According to PBEsol, SnSi4C5 [I-4m2, tetragonal] has a G_Hill of 154.9 GPa, an E_VRH of 369.8 GPa, a C11 of 447.0 GPa, a C12 of 29.44 GPa and a C13 of 129.9 GPa. At the PET-OMAD-S (machine-learned potential) level, In2S2Se [I41md, tetragonal] shows a G_Hill of 10.97 GPa, an E_VRH of 27.49 GPa, a C11 of 36.61 GPa, a C12 of 11.86 GPa, a C13 of 9.22 GPa and a C33 of 33.68 GPa. At the PET-MAD-S 1.6 (machine-learned potential) level, Rh2Cu3 [R-3m, rhombohedral] shows a G_Hill of 79.84 GPa, an E_VRH of 206.2 GPa, a C11 of 301.9 GPa, a C12 of 102.6 GPa, a C13 of 101.5 GPa and a C33 of 272.1 GPa. At the PBEsol level, In5GaAs2P2Sb2 [C2, monoclinic] shows a G_Hill of 25.99 GPa, an E_VRH of 67.39 GPa, a largest normal-mode wavenumber at the simulation cell's Brillouin-zone center of 310.1 cm-1, a ΔE_mix vs. C222 In5GaP4Sb2 and C222 In5GaAs4Sb2 of 0.138 meV/atom, a Poisson's ratio (Voigt–Reuss–Hill average) of 0.296 and an empirical-model Hv of 3.925 GPa. According to PET-OMat-S (machine-learned potential), BeHgGe2As4 [I-42m, tetragonal] has a G_Hill of 34.85 GPa, an E_VRH of 87.52 GPa, a C11 of 95.76 GPa, a C12 of 44.54 GPa, a C13 of 42.92 GPa and a C33 of 85.99 GPa. At the PET-OMAD-S (machine-learned potential) level, MgCd2STe2 [Cm] shows a G_Hill of 13.91 GPa, an E_VRH of 37.70 GPa, a Poisson's ratio (Voigt–Reuss–Hill average) of 0.355, a polycrystalline longitudinal sound velocity of 3.552 km/s, a polycrystalline shear wave velocity of 1.685 km/s and a Debye temperature Θ_D from the average sound velocity of 181.0 K. At the PET-MAD-S 1.6 (machine-learned potential) level, PtPd2Ga [Fmmm] shows a G_Hill of 50.05 GPa, an E_VRH of 136.5 GPa, a largest normal-mode wavenumber at the simulation cell's Brillouin-zone center of 232.7 cm-1, a Poisson's ratio (Voigt–Reuss–Hill average) of 0.364, a polycrystalline longitudinal sound velocity of 4.191 km/s and a polycrystalline shear wave velocity of 1.937 km/s. According to MACE-MPA-0 (machine-learned potential), BaRuSb [P4/nmm, tetragonal] has a G_Hill of 24.31 GPa, an E_VRH of 58.71 GPa, a C11 of 82.17 GPa, a C12 of 22.83 GPa, a C13 of 19.73 GPa and a C33 of 36.38 GPa. At the GFN1-xTB (tight binding) level, InAl2PAs2 [I-4m2, tetragonal] shows a G_Hill of 16.49 GPa, an E_VRH of 45.59 GPa, a C11 of 99.44 GPa, a C12 of 41.21 GPa, a C13 of 54.97 GPa and a C33 of 81.44 GPa. At the PET-OMAD-S (machine-learned potential) level, In2PBi [I-42d, tetragonal] shows a G_Hill of 19.80 GPa, an E_VRH of 51.88 GPa, a C11 of 63.90 GPa, a C12 of 38.10 GPa, a C13 of 36.69 GPa and a C33 of 59.31 GPa. According to PET-OMAD-S (machine-learned potential), aluminium diboride [P6/mmm, hexagonal] has a G_Hill of 104.8 GPa, an E_VRH of 264.6 GPa, a C11 of 564.4 GPa, a C12 of 97.27 GPa, a C13 of -0.44 GPa and a C33 of 394.0 GPa. Measurements on it find a Young's modulus of 500 GPa (platelet). According to PET-OMAD-S (machine-learned potential), Ti2CuB2 [Cmmm, orthorhombic] has a G_Hill of 122.7 GPa, an E_VRH of 298.9 GPa, a Poisson's ratio (Voigt–Reuss–Hill average) of 0.218, a polycrystalline longitudinal sound velocity of 7.742 km/s, a polycrystalline shear wave velocity of 4.649 km/s and a Debye temperature Θ_D from the average sound velocity of 697.4 K. At the CHGNet 0.3.0 (machine-learned potential) level, Sc2HfNbO [P4/mmm, tetragonal] shows a G_Hill of 23.30 GPa, an E_VRH of 65.00 GPa, a C11 of 139.4 GPa, a C12 of 82.99 GPa, a C13 of 95.82 GPa and a C33 of 106.3 GPa. According to PET-OMat-S (machine-learned potential), BaSrRhNiO6 [F-43m, cubic] has a G_Hill of 61.80 GPa, an E_VRH of 158.6 GPa, a C11 of 194.3 GPa, a C12 of 85.51 GPa, a C44 of 67.29 GPa and a Poisson's ratio (Voigt–Reuss–Hill average) of 0.283. According to PET-MAD-S 1.6 (machine-learned potential), Cu2HgGeS2Te2 [Fmm2, orthorhombic] has a G_Hill of 20.20 GPa, an E_VRH of 54.19 GPa, a Poisson's ratio (Voigt–Reuss–Hill average) of 0.341, a polycrystalline longitudinal sound velocity of 3.683 km/s, a polycrystalline shear wave velocity of 1.808 km/s and a Debye temperature Θ_D from the average sound velocity of 209.1 K. At the MACE-MPA-0 (machine-learned potential) level, Ca3Ag2Ga [P4/mmm] shows a G_Hill of 20.80 GPa, an E_VRH of 51.69 GPa, a C11 of 56.50 GPa, a C12 of 20.93 GPa, a C13 of 23.64 GPa and a C33 of 51.82 GPa. According to PBEsol, marcasite iron disulphide (P = 2 GPa) has a G_Hill of 142.3 GPa, an E_VRH of 339.1 GPa, a Poisson's ratio (Voigt–Reuss–Hill average) of 0.191, a polycrystalline longitudinal sound velocity of 8.499 km/s and a polycrystalline shear wave velocity of 5.252 km/s. Experimentally, FeS2 (pyrite, Pa-3) at ambient pressure has a shear modulus of 125.8 GPa (isotropic mean value for mineral), a Young's modulus of 299.9 GPa, a Poisson's ratio of 0.16, a longitudinal speed of sound of 8.1 km/s and a transverse speed of sound of 5.45 km/s. According to PET-OMat-S (machine-learned potential), BaMg2Cu2 [I4/mmm, tetragonal] has a G_Hill of 15.49 GPa, an E_VRH of 40.76 GPa, a C11 of 51.44 GPa, a C12 of 28.66 GPa, a C13 of 29.39 GPa and a C33 of 53.32 GPa. At the PBEsol level, CdHg2Zn2S5 [R3m, rhombohedral] shows a G_Hill of 20.75 GPa, an E_VRH of 56.27 GPa, a C11 of 88.77 GPa, a C12 of 49.75 GPa and a C13 of 48.00 GPa. At the MACE-MPA-0 (machine-learned potential) level, ZrRhPtPd [Pmmm, orthorhombic] shows a G_Hill of 105.3 GPa, an E_VRH of 271.0 GPa, a Poisson's ratio (Voigt–Reuss–Hill average) of 0.286, a polycrystalline longitudinal sound velocity of 5.274 km/s, a polycrystalline shear wave velocity of 2.885 km/s and a Debye temperature Θ_D from the average sound velocity of 378.1 K. At the PET-OMat-S (machine-learned potential) level, Ba2PdCuP2 [P-6m2, hexagonal] shows a G_Hill of 29.97 GPa, an E_VRH of 77.02 GPa, a C11 of 109.4 GPa, a C12 of 50.06 GPa, a C13 of 32.19 GPa and a C33 of 94.11 GPa. According to PET-OMat-S (machine-learned potential), TiMoGeC3 [P3m1, trigonal] has a G_Hill of 55.08 GPa, an E_VRH of 148.4 GPa, a C11 of 288.1 GPa, a C12 of 158.4 GPa, a C13 of 119.4 GPa and a C33 of 167.6 GPa. According to MACE-MPA-0+D3(BJ) (machine-learned potential), AlPOSe3 [P1] has a G_Hill of 14.59 GPa, an E_VRH of 36.90 GPa, a Poisson's ratio (Voigt–Reuss–Hill average) of 0.265, a polycrystalline longitudinal sound velocity of 3.506 km/s, a polycrystalline shear wave velocity of 1.984 km/s and a Debye temperature Θ_D from the average sound velocity of 230.3 K. At the PBEsol level, KPbIrH6 [P3m1, trigonal] shows a G_Hill of 9.39 GPa, an E_VRH of 24.11 GPa, a C11 of 56.37 GPa, a C12 of 20.30 GPa and a C13 of 6.51 GPa.